a Si dangling bond (backed by two N and one O) with Al in place of the Si near the interface of Si4O5N2 on Si(001) (1.9 Å into the amorphous Si4O5N2 from interface 1) was studied in HISS (remark: one site in one model; a hybrid's energy for a metal is a doubtful reference; not checked against measurements), where its passivation reaction energy (negative if exothermic) exchanging atoms with fcc Al and Si (Fermi level at mid-gap of Si) equals -1.55 eV.